First-principles data

With PBEsol, we obtain for KPbBr3 (potassium lead tribromide) (space group Cmcm, no. 63) a calculated electronic band gap of 2.7 eV.
Calculations on a Ta5Mo4Ni(110) slab (space group P4/mmm, no. 123) (9.0 Å film) with r²SCAN+rVV10 yield a calculated electronic band gap of 0.0 eV.